Si<sub>0.5</sub>Ge<sub>0.5</sub>(100)-(2×1):H (one H per dimer atom), etch step (*Ge)2(*GeH)SiH + HCl(g) → (*Ge)(*GeH)SiHCl + *GeH (HCl breaking the Si-Ge back bond), central Si with r(Si–H) = 1.49 Å and r(Si–Ge) = 2.38, 2.39, 2.45 Å before reaction, scissile bond 2.38 Å, A<sub>cell</sub> = 1.22 nm² | r²SCAN+rVV10 (remark: one random arrangement of the alloy) | Si-Cl distance at the transition state (a bond that the reaction forms) 2.89 Å | Ge-H distance at the transition state (a bond that the reaction forms) 1.75 Å | scissile Cl–H bond length in the transition structure 1.96 Å | scissile Si–Ge bond length in the transition structure 2.83 Å | ν<sub>imag</sub>(TS) (lower bound) 403 cm^-1